Calculated properties

According to r2SCAN, a TbPdIn(11-20) slab [P-62m] (2 Tb termination above In and, on the other side, Tb termination above 3 Pd) has an avg. surface energy γ_s of 1.33 J m-2 and a mean tensile surface stress averaged over in-plane directions of 0.5 N/m.